Simulation summary

According to RPBE on rescaled r2SCAN geometries, a freestanding NW (wire axis ∥ [2-1-10], D = 0.56 nm) of trigonal Al3Cu2 in P-3m1, No. 164 (7 atoms per unit cell, composition Al4Cu3, T = 300 K, transport along the wire axis) (remark: not checked against measurements) has a G_ball of 2.79 G₀, a ballistic electrical conductance divided by cross-section area of 0.840 ×10¹⁵ S/m², a ballistic conductance per area normalized to the bulk value of 1.38 and a conductivity relative to bulk at the same constant relaxation time of 1.38.
At the scalar-relativistic Hartree-Fock level, an isolated system of one neutral tantalum atom and one neutral lead atom (lowest-energy state found, with respect to the isolated atoms) (remark: not checked against measurements) shows an interatomic potential energy U(r) at r = 1 Å of 347.9 eV and an interatomic potential energy U(r) at r = 1.1 Å of 224.9 eV.
At the HSE06 on r2SCAN geometries level, Si on C's site at the C core of the basal 90° Shockley partial in SiC in P63mc (4H polytype, Burgers vector 1/3⟨1-100⟩, line along ⟨11-20⟩, glide plane (0001), core structure: glide set, with the double-period reconstruction, one defect per 12.3 Å of line) (remark: not checked against measurements) shows a stable q (core site, E_F − E_V = E_g/2) of 0.00 e, a thermodynamically stable defect charge state in bulk, midgap Fermi level of 0.00 e, a (+2/+1) transition level above the bulk valence band maximum for the defect at the dislocation core of 0.65 eV, a (+1/0) transition level above the bulk valence band maximum for the defect at the dislocation core of 0.83 eV and a +1/0 charge-state transition energy in the bulk crystal, away from the dislocation, referenced to the bulk valence band edge of 0.29 eV.
At the rev-vdW-DF2//r2SCAN+rVV10 level, the etch step *WCl2 + *Cl → WCl3(g) (the W is an adatom, and takes Cl from the terrace) on W(110) with 0.9 Cl per nm² on its terrace (1.13 nm² cell) (remark: not checked against measurements; its electronic state is in doubt) shows a reaction energy with the adsorbed products as the final state of 0.91 eV.